| compound | case | theory | result |
|---|---|---|---|
| β-Si$_3$N$_4$(0001) with NH$_2$ and NH coverages of 6.0 and 6.0 nm⁻² | band of the symmetric N-H stretch of hydrogen-bonded NH2 bonded to Si (one mode per cell) at the reacting site before the step N-MoF5* + NH3 → N-MoF4(NH2)* + HF (earlier: MoF6 binds at N-H and loses F as HF; one surface proton had also moved), cell area 1.5 nm² | rev-vdW-DF2 | avg. bond length (stretching bonds) 1.023 Å |
| hydroxylated (101) face of α-cristobalite SiO$_2$ with 4.9 OH nm⁻² present as single silanols | band of the O-H stretch of hydrogen-bonded OH bonded to Hf and Si (one mode per cell) at the reacting site before the step O-HfCl3* + NH3 → O-HfCl2(NH2)* + HCl (earlier: HfCl4 binds at O-H and loses Cl as HCl), cell area 1.6 nm² | r2SCAN+rVV10 | avg. bond length (stretching bonds) 0.978 Å; Cartesian interatomic force constant along the bond 42.9 eV/Å²; H-bond length d(H···O) 2.15 Å |